* 4H-silicon carbide (P63mc), defect pair of a substitutional Mg impurity at the Si site and a substitutional Sc impurity at the Si site, 4H polytype, charge +1, spin 2, on the hexagonal site of Si and the quasi-cubic site of Si, about Cs symmetry, nucleus: C with 4 Si at 1.87 to 1.90 Å, 2.8 Å from the atom with the most spin, mean of 2 alike: HSE06 (remark: the ground state is unsure) ¹³C hyperfine A-tensor eigenvalue closest to zero 2.50 MHz, intermediate-magnitude principal value of the ¹³C hyperfine tensor 2.66 MHz, principal ¹³C hyperfine coupling constant of largest magnitude 8.05 MHz, core contribution to A_iso(¹³C) -2.00 MHz
* cubic diamond (carbon), defect pair of a substitutional B dopant and interstitial C, charge 0, spin 1/2, about Cs symmetry, nucleus: C with 2 C at 1.25 to 1.35 Å and 1 B at 1.54 Å, part of the defect and with the most spin: HSE06 ¹³C hyperfine A-tensor eigenvalue closest to zero 12.9 MHz, intermediate-magnitude principal value of the ¹³C hyperfine tensor 22.7 MHz, principal ¹³C hyperfine coupling constant of largest magnitude 253 MHz, core contribution to A_iso(¹³C) -96.4 MHz